Simulation summary

| Crystal | Space group | Theory | Remark | Mixing energy relative to Cs₂LiSb and Rb₂LiSb in the Cmcm structure [meV atom⁻¹] |
|---|---|---|---|---|
| Cs3RbLi2Sb2 | Pm | DFT (LDA) | doubtful: it includes the strain energy of another functional's geometry | 2.61 |